Simulation summary

compound & symmetry & system & theory & result \\
\hline
NaErCl4 & P2/c & (001) surface, 6.8 Å film & HSE06 hybrid DFT & magnetization M 0.50 μ_B/atom \\
TaNi4Al5 & P4/mmm & (101) surface, 11.2 Å film & r2SCAN+rVV10 & vacuum work function 4.42 eV \\